Calculated properties

InGaZnO4 [P2/m], Tc on Ga's site, Ga and Zn ordered in rows, charge +2, spin 1, about Cs symmetry, nucleus: Tc with 5 O at 1.78 to 2.10 Å, part of the defect and with the most spin | DD-PBE0 on HSE06 geometries (remark: not checked against measurements) | quadrupole coupling eQVzz/h of ⁹⁹Tc 60.4 MHz
isolated slab with 3 metal-atom layers built from bulk ferroelectric Pca21 ZrO2 in the (111) orientation, polar axis: c, adsorbates: none | HSE06 on r²SCAN+rVV10 geometries (remark: not checked against measurements) | relative energy of the parent bulk polymorph, referenced to bulk monoclinic P21/c 62.7 meV per cation | difference in vacuum energy level, positively poled face minus negatively poled face -0.85 eV
gas-phase electron-impact dissociative ionization e + Pt(C2H4)(CO)2 → Pt(CO)2⁺ + C2H4 + 2e | B2GP-PLYP-D3(BJ)//ωB97X-D3(BJ) (remark: not checked against measurements) | thermochemical onset at 0 K 10.32 eV
aqueous-phase [IrCl4(H2O)2], spin-1/2 octahedral complex | B3LYP-D4/C-PCM with no outer waters | harmonic wavenumber of the highest-frequency mode 3756 cm^-1
the transition state of the gas-phase oxidative addition WCp2 + H2O → WHCp2(OH), singlet path | ωB97X-D3(BJ) | modulus of the imaginary frequency ω‡ 1338 cm^-1 | Hirshfeld charge of the first reactant fragment 0.08 e
Ce-alloyed polar Pca2₁ ZrO2 with Ce on 6.25% of cation sites, (001) film, biaxial strain ε = +1%, one quasi-random cation arrangement in a Zr30Ce2O64 cell | DFT (PBEsol) (remark: not checked against measurements) | direction-averaged clamped-strain static permittivity 29.0 | static relative permittivity εr along the film normal at constant strain 30.5 | average high-frequency dielectric constant ε∞ 5.68 | static dielectric tensor component ε11 at fixed strain, with 1 along the long axis a 24.4 | ε22^S (static) 32.1 | static dielectric constant along the polar c axis at fixed strain 30.5
fluorinated ZnO(0001) (wurtzite, starting from 5.6 bridging F/nm², 5.5 O/nm² removed, 2 F added per removed O), surface area of 1.08 nm² per cell | r²SCAN+rVV10 (remark: the polar slab has an unscreened field) | ΔE_vac vs. the unmodified surface (referenced to the potential deep in the slab) 0.98 eV
single Ti atom on freestanding 1T-HfS2 monolayer with two S vacancies at nearest sites on opposite faces, at its adsorption site | r²SCAN+rVV10 (remark: this method missed its lab check) | out-of-plane distance from the center plane of the sheet 2.33 Å
cation–anion co-doped tetragonal ZrO2 (P42/nmc) with La on 3.12% of cation sites and Cl on 1.56% of anion sites, zero stress, one Zr31LaO63Cl special quasirandom structure (SQS) | r²SCAN+rVV10 (remark: the tetragonal cell is distorted, and is tetragonal only on average) | effective coordination number of lanthanum 7.8 | average length of bonds to La 2.413 Å | effective coordination number of zirconium 6.3 | average length of bonds to Zr 2.144 Å | effective coordination number of oxygen 3.2 | average length of bonds to O 2.149 Å
neutral Tc atom interacting with a neutral Hg atom in vacuum, lowest of the calculated electronic states | scalar-relativistic r²SCAN | gap from the lowest to the next electron configuration found with the atoms 0.4 Å apart 0.55 eV | gap from the lowest to the next electron configuration found with the atoms 0.45 Å apart 0.44 eV | gap from the lowest to the next electron configuration found with the atoms 0.5 Å apart 0.47 eV | gap from the lowest to the next electron configuration found with the atoms 0.6 Å apart 0.21 eV | gap from the lowest to the next electron configuration found with the atoms 0.7 Å apart 0.17 eV | gap from the lowest to the next electron configuration found with the atoms 0.8 Å apart 0.09 eV
a-Ta2O5 with an OH site density of 4.7 sites/nm², reaction MoF6 → MoF5* + F* (with one of the surface's O pulled off it and onto the Mo in the product's settled form), A = 1.27 nm² per cell | r²SCAN+rVV10 (remark: this method missed its lab check on barriers; one patch of a glass that a learned potential made; the slab has a lower form) | ΔE‡ relative to the separated reactants -1.03 eV
TiO2(101) (anatase, clean surface), C atom (in C3H9Si; bonded to 3 H and Si; one of 3 alike) of reacted SiMe3Cl (split into C3H9Si (on O) and Cl (on Ti)), surface coverage 0.86 nm⁻² | PBEsol ΔSCF on r²SCAN+rVV10 geometries (remark: its lab check passed, but had no case like this; other products may be lower) | C 1s XPS peak position on a binding-energy scale zeroed at the adsorbate-free surface's vacuum level and calibrated with one measured line 289.32 eV
pristine Co(0001), ordered monolayer of the amine C4H11N (R-NH2 → RNH2*, R = butyl) | r²SCAN+rVV10 on rev-vdW-DF2 geometries (remark: not checked against measurements; a small difference, which magnifies errors) | ΔE_rxn per additional molecule for a coverage change from 3.81 to 4.76 nm⁻² (exothermic if negative) -0.6 eV | ΔE_rxn per additional molecule for a coverage change from 4.76 to 5.44 nm⁻² (exothermic if negative) -0.6 eV
Ir(CH2CHCH2)2* + O* → Ir(CH2CHCH2)(CH2CCH2)* + OH* on Ir(211) | optB88-vdW//rev-vdW-DF2 (remark: this method puts whole depositions too far uphill) | reaction energy with each species adsorbed separately -0.01 eV
the gas-phase dissociative electron attachment e⁻ + NiOF → NiO⁻ + F | r²SCAN-D4//ωB97X-D3(BJ) (remark: not checked against measurements; a ground state's spin is unsure) | thermochemical onset at 0 K 3.23 eV
Al2O3 (amorphous, 7.2 surface OH per nm²), surface O atom (bonded to H and 2 Al; donating an H bond to O; 3.3 Å below the adsorbate-free surface's top heavy atom) beside reacted XeF2 (split into Xe (with no bond to the surface) and 2 × F (on Al)), surface coverage 0.90 nm⁻² | r²SCAN on r²SCAN+rVV10 geometries (remark: one small patch, and a learned potential made the glass; the surface is metastable, as it has a lower form; other products may be lower) | ground-state partial charge on O from Bader analysis -1.55 e | O Bader charge (core-hole state, incl. hole charge) -0.92 e
ligand dissociation step AlH2(Me-amd)(ad) → AlH2(ad) + Me-amd(ad) on the Al/Ir-terminated (110) face of IrAl, Me-amd: N,N'-dimethylacetamidinate | harmonic transition-state theory on optB88-vdW//rev-vdW-DF2 (remark: the same calculation in rev-vdW-DF2 missed its lab check on barriers; the barrier may be far too high, as the path may not begin at the reactant's lowest pose; DFT didn't follow the whole path) | log10 of the reactive sticking probability at 300 °C 0.0
the gas-phase reaction MoO2(Me-amd)2 → MoO2(Me-amd) + Me-amd, Me-amd: N,N'-dimethylacetamidinato | CCSD(T)//PBE0-D3(BJ) (remark: not checked against measurements; the program warned about an electronic state) | DH_298 (bond dissociation enthalpy) 310.7 kJ mol⁻¹
a polycrystalline C11b MoSi2 interconnect line with a 0.5 nm nonconducting liner, trench twice as deep as wide, 295 K, diffuse walls, grains as long as the conductor is wide | LAK + a Boltzmann-Landauer line model (remark: not checked against measurements; some of the line model's inputs missed their lab checks; the grain boundaries' resistance may depend on the cell; the grain boundaries' resistance may not be converged) | linear resistance (R per unit length) of the line in a 8 nm wide trench 59400 Ω/μm | linear resistance (R per unit length) of the line in a 10 nm wide trench 28800 Ω/μm | linear resistance (R per unit length) of the line in a 15 nm wide trench 8030 Ω/μm | linear resistance (R per unit length) of the line in a 20 nm wide trench 3320 Ω/μm | linear resistance (R per unit length) of the line in a 50 nm wide trench 219 Ω/μm
a free-standing (101) film of 6 cation layers cut from tetragonal (P42/nmc) ZrO2, indexed on a 3.6 × 3.6 × 5.2 Å cell, bare, doped with 1 Sr for Zr and 1 O vacancy per 45 Å² cell, dopants in the second cation layer | LDA on r²SCAN+rVV10 geometries (remark: the same calculation in r2SCAN+rVV10 missed its lab check; the doped film is only metastable with the dopants in the middle) | segregation energy from the film's middle (negative if favorable) -0.817 eV per Sr
amorphous In-Ga oxide (In:Ga = 2:1), O atom (bonded to 3 In and 1 Ga; 3.00 Å from the defect) at interstitial H (charge -1; as a hydroxyl; nearest metals Ga at 2.3 Å, In at 2.6 Å, Ga at 2.7 Å, In at 3.0 Å and Ga at 3.5 Å) | LAK on r²SCAN geometries (remark: such values missed their lab check; a learned potential made the glass; it may ionize in a larger cell; metals trap two of the electrons, and in HSE06 such forms are almost never as stable as charge +1; includes a lasting rearrangement of the glass) | C_Q(¹⁷O) 1.36 MHz
α-PbO2-type TiO2 with 2 Sc and 2 Sb both substituting for Ti per 8 formula units, fully optimized lattice, most stable atomic arrangement found | DFT (PBEsol) (remark: the same calculation in r2SCAN+rVV10 missed its lab check; the α-PbO2-type cell is partly reconstructed; these methods wrongly put other TiO2 phases below rutile; the α-PbO2-type cell's phonons weren't tested) | energy difference ΔE relative to the rutile structure -45.2 meV per formula unit
ZB GaAs, W at an interstitial site, N_defect = 1E+20 cm-3, zero defect charge | HSE06 (partly with r²SCAN force constants) + T-matrix and Boltzmann transport (remark: the same calculation in r2SCAN missed its lab check; from a small supercell, whose images affect the defect strongly) | lattice thermal conductivity κL at 300 K with the defect modeled as a massless force-constant perturbation 23.1 W m-1 K-1
H⁺ fragment ion production via e⁻ + SiHCl3 → SiCl3 + H⁺ + 2e⁻ in the gas phase | ωB97M-V//ωB97X-D3(BJ) (remark: not checked against measurements) | thermochemical onset at 0 K 17.38 eV
an isolated pair of neutral Si and Hg atoms, lowest electronic state found, the interaction energy over the bare nuclei's repulsion | scalar-relativistic r²SCAN (remark: not checked against measurements) | screening function φ(0.6 Å) 0.0337 | screening function φ(0.7 Å) 0.0236 | screening function φ(0.8 Å) 0.0169 | screening function φ(0.9 Å) 0.0119 | screening function φ(1 Å) 0.00828 | screening function φ(1.1 Å) 0.00577
monoclinic (P21/c) Hf0.5Zr0.5O2 with Y on 12.5% of the cation sites and compensating vacancies on 3.12% of the O sites, clamped to the polar phase's (001) plane at -2% biaxial strain, in its own lowest orientation, one quasi-random Hf14Zr14Y4O62 cell | r²SCAN+rVV10 | effective coordination number of oxygen 3.3 | average length of bonds to O 2.120 Å
acid hydrolysis of the Al–O bond in the Al2O3 cluster model Al(OH)F(H2O)-OAl(OH)2(H2O) by aqueous H3O⁺, hydrolysis reaction, 3 additional explicit waters, etchant concentration 1 mol/L | ωB97M-V/SMD//B3LYP-D4 (remark: this method missed its lab check; includes the metal's uptake of water; the metal may hold too few waters; forms with a further bridge, which can be much lower, were left out) | electronic energy of the pre-reaction complex with respect to the separated reactants -142.2 kJ mol⁻¹ | ΔE_elec(TS, Al–O cleavage) vs. separated reactants -88.3 kJ mol⁻¹ | relative electronic energy of the product complex (separated reactants set to zero) -98.2 kJ mol⁻¹
hydrogen-terminated Si-face 4H-SiC(0001) surface (one H on each surface Si), band of the umbrella of CH3 bonded to Si (3 modes per cell) at the reacting site after the step Si-H* + SiMe3(NMe2) → Si-SiMe3* + HNMe2, in-plane cell area of 1.0 nm² | r²SCAN+rVV10 (remark: the product may have lower forms) | lowest harmonic frequency in the band 1254 cm^-1 | harmonic wavenumber of the highest mode in the band 1272 cm^-1 | harmonic wavenumber ν̃ probed by a surface-normal electric field 1272 cm^-1 | harmonic wavenumber for an electric field parallel to the surface 1254 cm^-1
SiH3Cl adsorbed on amorphous SiO2 with 4.1 OH per nm², coverage 0.69 per nm², intact | r²SCAN+rVV10 (remark: one small patch, and a learned potential made the glass; the surface is metastable, as it has a lower form) | min. nonbonded d(Si···O), Si in adsorbate, O in surface 3.07 Å | largest change in d(Si–Cl) from the free to the adsorbed molecule 0.037 Å | largest change in d(Si–H) from the free to the adsorbed molecule -0.004 Å
the reaction Mo(NH)Cl* → MoCl* + NH* on Mo/N-terminated β-Mo2N(001) | harmonic transition-state theory on optB88-vdW//rev-vdW-DF2 (remark: the same calculation in rev-vdW-DF2 missed its lab check on barriers) | base-10 logarithm of the forward reaction rate constant in s⁻¹ at 200 °C 0.1 | base-10 logarithm of the forward reaction rate constant in s⁻¹ at 300 °C 2.4 | base-10 logarithm of the forward reaction rate constant in s⁻¹ at 400 °C 4.1 | log10(k_rev/s⁻¹) at 300 °C, per site at unit coverages 6.4
F⁻ + CrOF2⁺ ion-pair channel of gas-phase CrOF3 under electron impact | ωB97M-V//ωB97X-D3(BJ) (remark: not checked against measurements; the double hybrid and the other functionals disagree) | thermochemical onset at 0 K 11.42 eV
amorphous InGaO_x (In/Ga = 3/1), In atom (bonded to 5 O; 3.66 Å from the defect) at an O vacancy holding one H (charge -1; as H on metal; the missing O was bonded to 1 In and 2 Ga; nearest metals Ga at 1.8 Å, In at 2.0 Å, Ga at 2.7 Å, Ga at 3.0 Å and Ga at 3.5 Å) | LAK on r²SCAN geometries (remark: such values missed their lab check, which had only other elements; a learned potential made the glass; it may ionize in a larger cell; metals trap two of the electrons, and in HSE06 such forms are almost never as stable as charge +1) | ¹¹⁵In NMR quadrupolar coupling parameter C_Q 221 MHz